DFT results

Q: What does transition-state theory on r2SCAN+rVV10 (no better than guessing on published processes) give for the initial uptake of HfCl4 after the inhibitor acetylacetone (enol) (100 Pa; a full layer wherever it stays) on amorphous Si3N4 with 4.3 NH2 and 4.3 NH per nm² versus amorphous SiO2 with 4.1 OH per nm² (precursor at 10 Pa) (remark: this method missed its lab check on sticking probabilities; first steps on ideal surfaces, not a film's selectivity; one patch of a glass that a learned potential made; the slab has a lower form; this approach missed its lab check on selectivity; uptake on Si3N4 may be too high)?
A: The log10 of the uptake rate on Si3N4 over that on SiO2 (150 °C) is 0.0, the log10 of the uptake rate on Si3N4 over that on SiO2 (250 °C) is 0.0 and the log10 of the uptake rate on Si3N4 over that on SiO2 (350 °C) is 0.0.